With r2SCAN+rVV10, we obtain for the reaction O-WF5* + GeH4 → O-WHF4* + GeH3F (ligand swap with a co-reactant; following O-H* + WF6 → O-WF5* + HF; the grafted W is bonded to one O of the surface) on hydroxylated α-cristobalite SiO₂(101) with 4.9 single silanols per nm² (1.63 nm² cell) an interatomic distance of the newly created W-H bond in the reaction product of 1.70 Å.